{"compound": "Li3TaO4", "space_group": "P2/c", "method": "DFT (r2SCAN)", "cohesive energy with SOC [eV per atom]": 5.66}
{"compound": "post-perovskite PtCaO₃", "method": "DFT (r2SCAN)", "cohesive energy with SOC [eV per atom]": 4.96}
{"compound": "HfY₂S₅", "space_group": "Pnma, #62", "method": "DFT (r2SCAN)", "cohesive energy with SOC [eV per atom]": 5.77}
{"compound": "Ta₃LaO₉", "space_group": "P2₁/m, #11", "method": "DFT (r2SCAN)", "cohesive energy with SOC [eV per atom]": 7.31}
{"compound": "PtCa₆O₈", "space_group": "Fm-3m, #225", "method": "DFT (r2SCAN)", "cohesive energy with SOC [eV per atom]": 5.45}
{"compound": "TaSc₃O₇", "space_group": "Cmcm, #63", "method": "DFT (r2SCAN)", "cohesive energy with SOC [eV per atom]": 7.13}
{"compound": "HfLa₂O₅", "space_group": "Pnma, #62", "method": "DFT (r2SCAN)", "cohesive energy with SOC [eV per atom]": 7.26}
{"compound": "TaO₂", "space_group": "I4₁/a, #88", "method": "DFT (r2SCAN)", "cohesive energy with SOC [eV per atom]": 7.24}
{"compound": "WMgO₄", "space_group": "P2/c, #13", "method": "DFT (r2SCAN)", "cohesive energy with SOC [eV per atom]": 6.04}
{"compound": "HfZn₂O₄", "space_group": "C2/m, #12", "method": "DFT (r2SCAN)", "cohesive energy with SOC [eV per atom]": 5.40}
{"compound": "HfP2O7", "space_group": "Pa-3", "method": "DFT (r2SCAN)", "cohesive energy with SOC [eV per atom]": 6.13}
{"compound": "TaScO₄", "space_group": "Pnc2, #30", "method": "DFT (r2SCAN)", "cohesive energy with SOC [eV per atom]": 7.28}
{"compound": "TaLa₃O₇", "space_group": "Cmmm, #65", "method": "DFT (r2SCAN)", "cohesive energy with SOC [eV per atom]": 7.16}
{"compound": "ScWN3", "space_group": "P21/m", "method": "DFT (r2SCAN)", "cohesive energy with SOC [eV per atom]": 6.33}
{"compound": "WCu₂O₅", "space_group": "C2/m, #12", "method": "DFT (r2SCAN)", "cohesive energy with SOC [eV per atom]": 5.17}
{"compound": "perovskite WLaN₃", "method": "DFT (r2SCAN)", "cohesive energy with SOC [eV per atom]": 6.37}
{"compound": "HfCuKS₃", "space_group": "Cmcm, #63", "method": "DFT (r2SCAN)", "cohesive energy with SOC [eV per atom]": 4.74}
{"compound": "OsLa₃O₇", "space_group": "Cmcm, #63", "method": "DFT (r2SCAN)", "cohesive energy with SOC [eV per atom]": 6.56}
{"compound": "PtLiF₆", "space_group": "R-3, #148", "method": "DFT (r2SCAN)", "cohesive energy with SOC [eV per atom]": 3.42}
{"compound": "WO3", "space_group": "Pnma", "method": "DFT (r2SCAN)", "cohesive energy with SOC [eV per atom]": 6.29, "experimental value": "WO3 (P21/c): cohesive energy = 2439.8 kJ/mol (standard enthalpy of atomisation at 298 K)"}
{"compound": "WCl6", "space_group": "P-3m1", "method": "r2SCAN+rVV10", "cohesive energy with SOC [eV per atom]": 3.35}
{"compound": "TaLaO₄", "space_group": "C2/c, #15", "method": "DFT (r2SCAN)", "cohesive energy with SOC [eV per atom]": 7.30}
{"compound": "TaS4", "space_group": "C2/c", "method": "r2SCAN+rVV10", "cohesive energy with SOC [eV per atom]": 4.72}
{"compound": "MgHfO3", "space_group": "R3c", "method": "DFT (r2SCAN)", "cohesive energy with SOC [eV per atom]": 6.69}
{"compound": "ZrHf₂S₆", "space_group": "C2/m, #12", "method": "r2SCAN+rVV10", "cohesive energy with SOC [eV per atom]": 5.89}
{"compound": "Ta₆Ca₄O₁₉", "space_group": "I23, #197", "method": "DFT (r2SCAN)", "cohesive energy with SOC [eV per atom]": 6.89}
{"compound": "Ni₃Ta₂S₈", "space_group": "Pbam, #55", "method": "DFT (r2SCAN)", "cohesive energy with SOC [eV per atom]": 4.88}
{"compound": "WCaO₄", "space_group": "P2/c, #13", "method": "DFT (r2SCAN)", "cohesive energy with SOC [eV per atom]": 6.34}
{"compound": "HfCu₄S₄", "space_group": "I-42m, #121", "method": "DFT (r2SCAN)", "cohesive energy with SOC [eV per atom]": 4.40}
{"compound": "HfCa₂O₄", "space_group": "Pbca, #61", "method": "DFT (r2SCAN)", "cohesive energy with SOC [eV per atom]": 6.57}
{"compound": "perovskite OsNaO₃", "method": "DFT (r2SCAN)", "cohesive energy with SOC [eV per atom]": 4.92}
{"compound": "PtLa₂O₄", "space_group": "Cmce, #64", "method": "DFT (r2SCAN)", "cohesive energy with SOC [eV per atom]": 6.27}